Relaxed structures from a DFT study of the gas-phase insertion TiI4 + SiHCl → Ti(SiHClI)I3

They can include metastable forms and fragments. Learned potentials proposed many of the starting structures.

A free molecule (1 Cl, 1 H, 4 I, 1 Si and 1 Ti atoms, singlet), relaxed in ωB97X-D3(BJ):
8
pbc="F F F"
Ti 1.251 0.214 -0.723
Cl -1.826 -1.836 -0.138
Si -0.949 -0.065 0.412
H -1.917 1.016 0.129
I -0.579 -0.101 2.801
I 2.299 -1.86 0.179
I 1.585 2.47 0.29
I 0.135 0.162 -2.949

The reactants' complex (1 Cl, 1 H, 4 I, 1 Si and 1 Ti atoms, singlet), relaxed in ωB97X-D3(BJ):
8
pbc="F F F"
Ti 0.455 -0.643 0.538
I 0.598 0.303 2.845
I -1.623 -1.976 0.195
I 2.305 -2.357 0.442
I 1.588 0.817 -1.342
Si -0.694 2.009 -0.769
H -0.745 0.795 0.294
Cl -1.883 1.052 -2.203
